{"compound": "magnesium iridium germanide Mg2Ir2Ge", "space_group": "Immm, orthorhombic", "method": "GGA-PBEsol", "bulk modulus B0 [GPa]": 130}
{"compound": "osmium germanide OsGe", "space_group": "P2_13, cubic", "method": "r2SCAN meta-GGA", "κph,a (300 K, r2SCAN BTE) [W m⁻¹ K⁻¹]": 9.07, "lattice thermal conductivity along the b axis at 300 K (BTE, r2SCAN) [W m⁻¹ K⁻¹]": 9.07, "lattice thermal conductivity along [001] at 300 K obtained by solving the BTE with r2SCAN force constants [W m⁻¹ K⁻¹]": 9.07, "thermal-conductivity-weighted median phonon mean free path at 300 K from r2SCAN BTE calculations [nm]": 43.8, "average lattice thermal conductivity κL at 300 K without isotope scattering (Boltzmann transport equation, r2SCAN) [W m⁻¹ K⁻¹]": 9.22, "four-phonon (4ph) share of scattering among the phonons responsible for heat transport at 300 K from the Peierls–Boltzmann equation in r2SCAN [%]": 5.0}
{"compound": "TaO5P", "space_group": "Pnma, orthorhombic", "method": "HSE06 hybrid DFT", "remark": "without LO-TO splitting", "top zone-centre optical mode [cm-1]": 1258}
{"compound": "Y2Sr3Ge3O12 garnet", "method": "r2SCAN meta-GGA", "volume [Å³ per atom]": 14}
{"compound": "CaGe(BO3)2", "space_group": "R-3", "method": "MPB, on r2SCAN with the gap of HSE06", "short-wavelength limit of anomalous group-velocity dispersion in a waveguide [nm]": 556}
{"compound": "ZnTe", "space_group": "F-43m", "method": "Boltzmann equation in r2SCAN", "wave-like tunneling fraction of the lattice thermal conductivity at 300 K from the Boltzmann transport equation with r2SCAN [%]": 1.00, "κL,max/κL,min at 300 K (r2SCAN, BTE)": 1.00, "smallest eigenvalue of the κL tensor at 300 K (r2SCAN-BTE) [W m⁻¹ K⁻¹]": 19.12, "r2SCAN BTE mode-averaged phonon linewidth normalized by frequency at 300 K [%]": 1.00, "mean κ_lat at T = 300 K obtained by solving the phonon Boltzmann equation with r2SCAN force constants [W m⁻¹ K⁻¹]": 19.12, "direction-averaged κL (r2SCAN, 300 K, 20 nm grains) [W m⁻¹ K⁻¹]": 3.13, "experimental value": "thermal conductivity 0.18 W/(cm K) (300 K, lattice part)"}
{"compound": "calcium nickel silicide Ca2NiSi", "space_group": "R3m, rhombohedral", "method": "r2SCAN meta-GGA", "elastic shear modulus [GPa]": 14, "Young's modulus [GPa]": 38}
{"compound": "Ag2SiS3", "space_group": "P21/c", "system": "(001) surface", "method": "r2SCAN+rVV10", "E_vac − E_VBM [eV]": 5.7}
{"compound": "Au-Cd compound AuCd3", "space_group": "Pm-3m, cubic", "system": "(210) face", "method": "r2SCAN meta-GGA", "E_surf [J/m2]": 0.5}
{"compound": "Y3Rh4Hg", "space_group": "R-3m", "system": "gap: HSE06", "method": "PBEsol, with independent particles", "layer thickness d (OD = 3, λ = 193 nm) [nm]": 49, "thin-film refractive index (n) at λ = 193 nm": 1.49, "thin-film extinction coefficient (k) at λ = 193 nm": 2.22}
{"compound": "copper beryllium tin sulfide Cu2BeSnS4", "space_group": "I-42m, tetragonal", "method": "strained cells' levels (r2SCAN, without spin-orbit coupling)", "deformation potential E_def of the valence band [eV]": 1.4}
{"compound": "barium chromium niobium oxide Ba2CrNbO6", "space_group": "P6_3/mmc, hexagonal", "method": "r2SCAN meta-GGA", "thermal-conductivity-weighted median phonon mean free path at 300 K from r2SCAN BTE calculations [nm]": 80.1, "four-phonon (4ph) share of scattering among the phonons responsible for heat transport at 300 K from the Peierls–Boltzmann equation in r2SCAN [%]": 4.7}
{"compound": "Nd-Ni-Rh compound Nd2Ni2Rh", "space_group": "Cmce, orthorhombic", "method": "r2SCAN meta-GGA", "remark": "4f moments left out", "net magnetization [μB/atom]": 0.0}
{"compound": "silver magnesium gallium telluride AgMgGaTe3", "space_group": "C222_1, orthorhombic", "method": "r2SCAN+rVV10", "ΔHf [eV atom⁻¹]": -0.5}
{"compound": "Si2BP", "space_group": "P222_1, orthorhombic", "method": "G₀W₀@r2SCAN", "calculated G0W0 band gap to which the spectrum is shifted [eV]": 0.68, "calculated Eg (G0W0) [eV]": 0.68}
{"compound": "tantalum niobium oxide TaNbO4", "space_group": "I4_1, tetragonal", "system": "(110) face", "method": "r2SCAN meta-GGA", "E_vac − EF [eV]": 3.6}
{"compound": "manganese zirconium oxide MnZrO3", "space_group": "R3c, rhombohedral", "method": "r2SCAN meta-GGA", "maximum magnetic moment on an individual atom [Bohr magnetons]": 4.08, "magnetization [T]": 0.00, "lowest energy among non-FM spin configurations, referenced to FM [meV per magnetic atom]": -48}
{"compound": "barium copper scandium oxide Ba2CuScO4", "space_group": "P4/mmm, tetragonal", "system": "gap: HSE06, wavelength: 589, thickness: 500", "method": "an independent-particle absorption spectrum (r2SCAN, shifted to HSE06's gap)", "calculated energy of the absorption threshold above the fundamental gap [eV]": 0.13, "n(589 nm)": 2.10, "optical anisotropy Δn (589 nm)": 0.016}
{"compound": "cesium samarium fluoride Cs2SmF5", "space_group": "Pnma, orthorhombic", "method": "HSE06 hybrid DFT", "remark": "relaxed again to an a axis 6% longer than its try's", "dS/dΩ of the strongest Raman line with ω > 50 cm⁻¹ (HSE06) [10⁻⁹ per cm and steradian]": 7.6, "HSE06 differential Raman cross section per unit volume summed over all non-LO lines above 50 cm⁻¹ [10⁻⁹ per cm and steradian]": 40.9, "fraction of the total integrated Raman intensity in the strongest peak (HSE06) [%]": 18, "HSE06 maximum zone-center phonon frequency without the non-analytical term correction [cm-1]": 488}
{"compound": "calcium lanthanum telluride Ca4LaTe5", "space_group": "I4/mmm, tetragonal", "method": "r2SCAN meta-GGA", "volume [Å³ per atom]": 33}
{"compound": "magnesium nickel tungsten oxide MgNi2W3O12", "space_group": "P2/c, monoclinic", "system": "(010) face", "method": "r2SCAN+U", "E_surf [J/m2]": 0.7}
{"compound": "milotaite (PdSbSe)", "method": "r2SCAN meta-GGA", "Ep,mid/Ep,max of the three principal plasma energies": 1, "flat-surface solar absorptance [%]": 47, "daylight transmittance at a film thickness of 10 nm [%]": 29, "LSPR quality factor −ε′/ε″ (λ = 633 nm)": 0.00, "reflectance at 633 nm [%]": 47, "difference in %R between polarizations (λ = 633 nm) [points]": 0}
{"compound": "Hf-Ta-Mo compound HfTa6Mo5", "space_group": "Immm, orthorhombic", "method": "anisotropic Eliashberg theory in r2SCAN", "Tc within anisotropic Migdal-Eliashberg theory at the r2SCAN level [K]": 1.0}
{"compound": "Ga2BiAs", "space_group": "I-42d", "method": "HSE06+D3", "net magnetization [μB/atom]": 0.0}